Calculated properties

Q: What does r²SCAN+SOC give for a neutral vanadium vacancy in VPd₉Zn₂ (P4/mmm, no. 123) (48-atom supercell)?
A: The D(E) averaged from about 0.4 eV below to about 0.4 eV above E_F is 0.889 states/eV per atom.

Task: estimate the LDA result for a sheet of CrPO5 (P4/n) (2 layers).
Answer: max. atomic spin moment m_s 0.708 Bohr magnetons

Task: estimate the HSE06 result for the CsAlTe₂ (100) surface (C2/c, no. 15) (film thickness 11.1 Å).
Answer: surface formation energy 0.15 J/m^2

Q: What does r²SCAN+D3(BJ)-ATM give for a neutral Hf vacancy in HfIrRh2 (P4/mmm) (32-atom cell, from the pure elements)?
A: The formation enthalpy is 6.12 eV.

Task: estimate the r2SCAN result for a film, in (10-11) orientation, of SiO₂ (≈14 Å thick, O → Se substitution at the outermost O sites).
Answer: valence band maximum below the vacuum level 6.32 eV

Q: What does HISS+SOC give for the CdHg₂ZnS₄ (100) surface (I-42m, no. 121) (film thickness 11.5 Å)?
A: The valence band maximum below the vacuum level is 7.36 eV.

Q: What does HSE12 give for SrGa₂S₄ (I422, no. 97)?
A: The directionally averaged hole effective mass (harmonic mean) is 0.809 mₑ.

Task: estimate the HSE06 result for the LaNiGeN (100) surface (P4/nmm, no. 129) (film thickness 5.7 Å).
Answer: theoretical bandgap 0.00 eV

Task: estimate the PET-OMat-S (machine-learned potential) result for La₃Rh₂In₃ (P-62m, no. 189) (remark: without LO-TO splitting).
Answer: highest Γ-point phonon frequency 131 cm^-1

Task: estimate the SevenNet-0+D3(BJ) (machine-learned potential) result for an atomically thin sheet of Sb₂S₂Te (R3m, no. 160) (layer count 1).
Answer: enthalpy of formation -0.22 eV/atom

Task: estimate the r²SCAN+rVV10 result for the neutral S self-interstitial in Pb₄SSe₃ (Pmm2, no. 25) (32-atom supercell).
Answer: max. displacement of host atoms 1.031 Å

Task: estimate the MS0 result for an atomically thin sheet of HfSeTe (C2/m, no. 12) (layer count 1) (remark: doubtful: the gap is so narrow that the bands may be crossed or inverted).
Answer: theoretical bandgap 0.12 eV